{"formula": "Fe5Co2 intermetallic", "sg": "R-3m", "case": "(10-17) face", "xc": "r²SCAN", "surface energy [J/m2]": 2.68}
{"formula": "Lu12BiSb3O28(30-1) surface", "sg": "C2/m", "xc": "r²SCAN", "surface energy [J/m2]": 1.04}
{"formula": "CsBaBi intermetallic", "sg": "Pnma", "case": "(101) face", "xc": "r²SCAN+rVV10", "surface energy [J/m2]": 0.37}
{"formula": "VFe2B4 (vanadium iron boride)", "sg": "Immm", "case": "(001) face", "xc": "r²SCAN", "surface energy [J/m2]": 2.38}
{"formula": "Zr2Au3", "sg": "P4/nmm", "case": "(110) surface", "xc": "r²SCAN+rVV10", "surface energy [J/m2]": 1.64}
{"formula": "TiAsTe(011) surface", "sg": "Immm", "xc": "r²SCAN+rVV10", "surface energy [J/m2]": 0.59}
{"formula": "Sn5W8O22", "sg": "P63/m", "case": "(10-11) surface", "xc": "r²SCAN", "remark": "may be polar", "surface energy [J/m2]": 0.81}
{"formula": "Cu2Sn intermetallic", "sg": "P6_3/mmc", "case": "(0001) face", "xc": "r²SCAN", "remark": "perhaps lowered by a distortion", "surface energy [J/m2]": 0.12}
{"formula": "Ca3Pd2Bi3 intermetallic", "sg": "Cmcm", "case": "(041) face", "xc": "r²SCAN+rVV10", "surface energy [J/m2]": 0.71}
{"formula": "Co13Ir2", "sg": "P-1", "case": "(11-2) surface", "xc": "r²SCAN", "surface energy [J/m2]": 2.28}
{"formula": "ZnHf6N3", "sg": "P21/m", "case": "(20-1) surface", "xc": "r²SCAN", "surface energy [J/m2]": 1.67}
{"formula": "ErCu4Be intermetallic", "sg": "P-6m2", "case": "(10-10) face", "xc": "r²SCAN", "surface energy [J/m2]": 1.59}
{"formula": "Ho2CuS (holmium copper sulfide)", "sg": "Cmcm", "case": "(111) face", "xc": "r²SCAN", "surface energy [J/m2]": 1.01}
{"formula": "ZrNi2B2", "sg": "I4/mmm", "case": "(112) surface, no spin", "xc": "r²SCAN", "surface energy [J/m2]": 2.36}
{"formula": "Zr3Pd4 intermetallic", "sg": "R-3", "case": "(14-50) face", "xc": "r²SCAN", "surface energy [J/m2]": 1.57}
{"formula": "Li3CuF6 (lithium copper fluoride)", "sg": "R-3", "case": "(01-12) face", "xc": "r²SCAN+U+rVV10", "surface energy [J/m2]": 0.58}
{"formula": "La17Sn6ReO36 (lanthanum tin rhenium oxide)", "sg": "P1", "case": "(001) face", "xc": "r²SCAN", "surface energy [J/m2]": 0.59}
{"formula": "HgZn2Se3 (mercury zinc selenide)", "sg": "Imm2", "case": "(132) face", "xc": "r²SCAN", "surface energy [J/m2]": 0.33}
{"formula": "TiIr3Al2 intermetallic", "sg": "P4/mmm", "case": "(110) face", "xc": "r²SCAN", "surface energy [J/m2]": 2.51}
{"formula": "TaGe (tantalum germanide)", "sg": "Immm", "case": "(011) face", "xc": "r²SCAN", "surface energy [J/m2]": 1.58}
{"formula": "B2 ZrPd", "sg": "Pm-3m", "case": "(110) surface", "xc": "r²SCAN", "surface energy [J/m2]": 1.46}
{"formula": "Co7Si16Bi(111) surface", "sg": "Fm-3m", "case": "spin-paired calculation", "xc": "r²SCAN", "surface energy [J/m2]": 0.93}
{"formula": "CdZn4O5", "sg": "I-4m2", "case": "(101) surface", "xc": "r²SCAN", "remark": "may be polar", "surface energy [J/m2]": 1.20}
{"formula": "PbCu16Cd7Si8Se24S8(111) surface", "sg": "Cm", "xc": "r²SCAN", "surface energy [J/m2]": 0.42}
{"formula": "CsSrI3", "sg": "Cmcm", "case": "(001) surface", "xc": "r²SCAN", "surface energy [J/m2]": 0.19}
{"formula": "Sr23BeHf4O32 (strontium beryllium hafnium oxide)", "sg": "Cm", "case": "(001) face", "xc": "PBEsol", "remark": "may be polar", "surface energy [J/m2]": 0.60}
{"formula": "Ga7Ru(BF4)8", "sg": "P1", "case": "(100) surface", "xc": "r²SCAN", "remark": "may be polar", "surface energy [J/m2]": 0.11}
{"formula": "As2Te2S", "sg": "C2/m", "case": "(20-1) surface", "xc": "r²SCAN+rVV10", "surface energy [J/m2]": 0.33}
{"formula": "Al3BC3", "sg": "P63/mmc", "case": "(21-30) surface", "xc": "r²SCAN+rVV10", "surface energy [J/m2]": 2.12}
{"formula": "ordered Cd0.2Zn0.8Te0.8S0.2(152) surface", "sg": "Imm2", "xc": "r²SCAN+rVV10", "surface energy [J/m2]": 0.46}
{"formula": "Mg4Hg3Sn intermetallic", "sg": "P4/mmm", "case": "(110) face", "xc": "r²SCAN", "surface energy [J/m2]": 0.56}
{"formula": "PbSi7N10", "sg": "Pc", "case": "(100) surface", "xc": "r²SCAN", "surface energy [J/m2]": 1.59}